{"compound": "Na3Mn2Ag2O6", "space_group": "P-31m", "method": "PBE+U", "unit-cell edge length a [angstrom]": 5.612, "lattice constant c [angstrom]": 6.275}